First-principles data

With ωB97X-D3(BJ), we obtain for the transition state of the gas-phase reaction Al(CH3)3 + Si(OH)3(Si(OH)3) → Al(Si(OH)3)(CH3)2 + Si(OH)3(CH3) (singlet path, step 1 of 2; second reactant: a molecular model of an oxygen vacancy, which is an Si-Si bond; surface modeled: silica) (remark: another of the model's groups binds in the highest saddle, which may lie too low) a Si–C separation for the bond created by the reaction of 2.44 Å and a Si-C Mayer bond order (bond formed by the reaction) of 0.37.

With ωB97X-D3(BJ), we obtain for the transition state of the gas-phase reaction Hf(CH3O)3Cp + cyclo[CH2SiH2CH2SiH2] → Hf(CH2SiH2CH2SiH2(cyclo[CHCHCHCHCH]))(CH3O)3 (singlet path; second reactant: a molecular model of a carbosilane ring of two Si; surface modeled: a low-k organosilicate) (remark: another of the model's groups binds in the highest saddle, which may lie too low) a r(Si–C) for the bond being formed of 2.50 Å and a Mayer bond order between the bond-forming Si and C atoms of 0.30.

With B3LYP-D4/C-PCM, we obtain for the intermediate in the aqueous cleavage of the Si-C bond of Si(OH)3-CH2Si(OH)3 (a cluster model of SiC or SiCO) by OH⁻ (3 further explicit waters, etchant at 1 mol/L, associative path; at this point: adduct) a length of the Si–C bond to the leaving group of 1.895 Å.

With ωB97X-D3(BJ), we obtain for the gas-phase ligand exchange Si(CH3)4 + AlH3 → SiH(CH3)3 + AlH2(CH3) a Si–C interatomic distance for the bond that reacts in the first reactant of 1.88 Å, a Mayer bond order of the first reactant's reacting silicon–carbon bond of 1.12, a first reactant's Hirshfeld charge on silicon of 0.39 e, an internuclear distance of the reacting Al–H bond in the second reactant of 1.59 Å, a second-reactant Mayer bond order for the Al–H bond that undergoes reaction of 0.95 and a Hirshfeld charge on Al in the second reactant of 0.49 e.

Calculations on the intermediate in the aqueous cleavage of the Si-C bond of Si(CH2SiH3)F2-CH2SiH3 (a cluster model of SiC or SiCO) by OH⁻ (3 further explicit waters, etchant at 1 mol/L, associative path; at this point: adduct) with B3LYP-D4/C-PCM yield a length of the Si–C bond to the leaving group of 1.883 Å, a Si–O bond distance (new bond) of 1.709 Å and a ∠(new bond, bond to LG) of 119 deg.

With B3LYP-D4/C-PCM, we obtain for the intermediate in the aqueous cleavage of the Si-C bond of Si(OH)3-CH2SiH3 (a cluster model of SiC or SiCO) by acid hydrolysis with H3O⁺ (4 further explicit waters, etchant at 1 mol/L, direct path with no adduct; at this point: with the bond whole) a length of the Si–C bond to the leaving group of 2.143 Å.

With B3LYP-D4/C-PCM, we obtain for the first transition state in the aqueous cleavage of the Si-C bond of Si(CH2SiH3)F2-CH2SiH3 (a cluster model of SiC or SiCO) by OH⁻ (3 further explicit waters, etchant at 1 mol/L, associative path; at this point: Si-O forms and H transfer) a length of the Si–C bond to the leaving group of 1.851 Å, a magnitude of the imaginary vibrational frequency of 112 1/cm, a bond-forming Si–O distance of 2.422 Å and an angle between the incoming and leaving groups at the reaction center of 82 deg.

Calculations on the pre-reaction complex of the gas-phase ligand exchange AlH(CH3)2 + SiH2I2 → AlH(CH3)I + SiH2ICH3 (multiplicity = 1) with ωB97X-D3(BJ) yield a Si–C separation for the bond created by the reaction of 4.64 Å and a Si-C Mayer bond order (bond formed by the reaction) of 0.00.

With ωB97X-D3(BJ), we obtain for the reactant complex of the gas-phase reaction Al(CH3)3 + SiCl(OSiH3)3 → Al(CH3)2Cl + Si(CH3)(OSiH3)3 (singlet; second reactant: a molecular model of a chloride; surface modeled: silica) a Si–C separation for the bond created by the reaction of 3.39 Å and a Si-C Mayer bond order (bond formed by the reaction) of 0.03.

With B3LYP-D4/C-PCM, we obtain for the second transition state in the aqueous cleavage of the Si-C bond of SiF-CH2 at a corner of the cage Si4(CH2)6, whose other corners bear H (a cluster model of SiC) by HF2⁻ (3 further explicit waters, etchant at 1 mol/L, associative path; at this point: Si-C breaks and H transfer) a length of the Si–C bond to the leaving group of 2.441 Å and a magnitude of the imaginary vibrational frequency of 623 1/cm.